{"compound": "Co2PBr", "space_group": "P-6m2", "system": "-0.5% biaxial strain in the (0001) plane", "method": "GGA-PBE", "a [Å]": 3.243, "c [Å]": 6.319, "crystal density [g/cm^3]": 6.599, "mean nearest-neighbor separation [Å]": 2.348, "minimum first-shell coordination distance d_min of Br [Å]": 2.701, "longest center-to-vertex distance in the Br coordination polyhedron [Å]": 2.701}
{"compound": "Zn₂Fe₂Nb₂O₉", "space_group": "Cc, No. 9", "method": "PBE+U", "a [Å]": 9.159, "cell parameter along the b axis [Å]": 5.292, "c [Å]": 14.51, "β (conventional cell) [degrees]": 90.80}
{"compound": "Fe₅Co₂Ni₃", "space_group": "P2/m, No. 10", "system": "-1% [010] uniaxial strain", "method": "GGA-PBEsol", "a [Å]": 6.087, "cell parameter along the b axis [Å]": 2.457, "c [Å]": 7.453, "crystal density [g/cm^3]": 8.874, "mean nearest-neighbor separation [Å]": 2.457, "minimum first-shell coordination distance d_min of Co [Å]": 2.457}
{"compound": "Pb₂HfZrO₆", "space_group": "P4/mmm, No. 123", "system": "external pressure of 9 GPa", "method": "GGA-PBEsol", "a [Å]": 4.061, "c [Å]": 8.125, "crystal density [g/cm^3]": 9.665, "mean nearest-neighbor separation [Å]": 2.194, "minimum first-shell coordination distance d_min of Pb [Å]": 2.866, "longest center-to-vertex distance in the Pb coordination polyhedron [Å]": 2.879}
{"compound": "W₃S₄Se₂", "system": "two-dimensional crystal, uniaxial strain εxx = +1.5%, x ∥ shortest lattice vector", "method": "GGA-PBEsol", "a [Å]": 3.236, "cell parameter along the b axis [Å]": 16.50, "mean nearest-neighbor separation [Å]": 2.422, "distance between the outermost atomic planes [Å]": 3.290, "minimum first-shell coordination distance d_min of W [Å]": 2.385, "longest center-to-vertex distance in the W coordination polyhedron [Å]": 2.529}
{"compound": "alpha-LiFeO2-type LiInO₂", "system": "ε_biax = +3% in the (001) plane", "method": "GGA-PBEsol", "a [Å]": 4.469, "c [Å]": 8.907, "crystal density [g/cm^3]": 5.741, "mean nearest-neighbor separation [Å]": 2.163, "minimum first-shell coordination distance d_min of Li [Å]": 2.236, "longest center-to-vertex distance in the Li coordination polyhedron [Å]": 2.315, "measured": "unstrained LiInO2 (tetragonal, α-LiFeO2 type, I41/amd): a = 4.316, c = 9.347 Å (X-ray diffraction)"}
{"compound": "CuZrWO₆", "space_group": "P4₂nm, No. 102", "method": "GGA-PBEsol", "a [Å]": 4.772, "c [Å]": 9.121, "crystal density [g/cm^3]": 6.950, "mean nearest-neighbor separation [Å]": 1.953}
{"compound": "Ga2SeS", "space_group": "Pmn21", "system": "at 2 GPa", "method": "GGA-PBE", "a [Å]": 3.759, "cell parameter along the b axis [Å]": 4.717, "c [Å]": 9.847, "crystal density [g/cm^3]": 4.764, "mean nearest-neighbor separation [Å]": 2.384, "mean bond length between the Ga site and its 4 nearest neighbours [Å]": 2.441}